Calculated properties

With LAK on r2SCAN geometries, we obtain for an O atom (bonded to 1 In, 1 Ga and 1 Zn at 1.87 to 2.20 Å) in amorphous 1:3:6 indium-gallium-zinc oxide (no defects, quench #2) (remark: such values missed their lab check; a learned potential made the glass) a C_Q(¹⁷O) of 3.94 MHz.

Calculations on an O atom (bonded to 1 In, 1 Ga and 1 Zn at 1.83 to 2.02 Å) in amorphous InGaZnO4 of low density (5.24 g/cm³) (defect-free, quenched sample 2) with HSE06 on r2SCAN geometries (remark: such values missed their lab check; a learned potential made the glass) yield a C_Q(¹⁷O) of 5.09 MHz.